Computed values

Task: estimate the HSE06 result for a vanadium substitutional on Si adjacent to a P substitutional on C in 4H-carborundum (4H polytype, charge 0, spin 1, on the quasi-cubic site of C and the quasi-cubic site of Si, about C3v symmetry, nucleus: P with 3 Si at 2.15 to 2.16 Å and 1 V at 2.28 Å, part of the defect, 2.28 Å from the atom with the most spin).
Answer: Voronoi spin population of the atom 0.018 electrons, s-orbital spin population in the atom's PAW sphere -0.007 electrons, p-orbital spin population in the atom's PAW sphere -0.021 electrons and integrated d spin density inside the atomic PAW sphere 0.019 electrons